compound & symmetry & method & ratio of absorption cross-section to particle volume for a small sphere suspended in water at wavelengths of 400 to 700 nm [μm²/μm³] & ratio of absorption cross-section to particle volume for a small sphere suspended in water at wavelengths of 700 to 1350 nm [μm²/μm³] \\
\hline
Y2Pt3Si2 & Pbam & r2SCAN meta-GGA & 12 & 3.5 \\